free-standing (112) slab of tetragonal (P42/nmc) Hf0.5Zr0.5O2 with 8 cation layers, 3 HCl adsorbed on each side of the slab per 37 Å² cell, Hf and Zr on alternating planes, indexed to a 3.6 × 3.6 × 5.2 Å bulk cell / r2SCAN+rVV10 (remark: not checked against measurements; it may have no barrier to the lower form; sensitive to the arrangement of H; only metastable) / magnitude of the vacuum-level step across the film: 0.15 eV
free-standing SnO2 in the rutile structure (P42/mnm, (001) slab, thickness = 10 cation layers), surface loading of 1 HF for every 23 Å² of each face / r2SCAN+rVV10 (remark: not checked against measurements; sensitive to the arrangement of H) / magnitude of the vacuum-level step across the film: 0.06 eV / change in ionization potential relative to the bare film (from the bulk VBM, averaged over both surfaces): 1.87 eV
10-cation-layer free-standing (110) slab of NaCl-type ZnO (Fm-3m), 2×2 slab, coverage of 3 H2O per 51 Å² on each face / r2SCAN on r2SCAN+rVV10 geometries (remark: not checked against measurements; sensitive to the arrangement of H) / magnitude of the vacuum-level step across the film: 0.00 eV
vacuum-separated HfO2 (101) slab containing 8 cation planes and constructed from the nonpolar orthorhombic structure (space group Pbcn), hkl in the 4.9 × 5.7 × 5.2 Å cell setting, 2 H2O/41 Å² adsorbed on each face / r2SCAN on r2SCAN+rVV10 geometries (remark: not checked against measurements; sensitive to the arrangement of H) / magnitude of the vacuum-level step across the film: 0.00 eV
free-standing ZrO2 slab (parent phase: antipolar orthorhombic Pbca, orientation: (210), cation layers: 8), hkl in the 10.1 × 5.3 × 5.1 Å cell setting, 3 H2O/74 Å² adsorbed on each face / LDA on r2SCAN+rVV10 geometries (remark: not checked against measurements; sensitive to the arrangement of H) / magnitude of the vacuum-level step across the film: 0.01 eV
unsupported (100) thin film of fluorite-structured CeO2 (Fm-3m) with 6 cation layers, surface loading of 1 HCl for every 29 Å² of each face / r2SCAN on r2SCAN+rVV10 geometries (remark: not checked against measurements; sensitive to the arrangement of H) / magnitude of the vacuum-level step across the film: 0.00 eV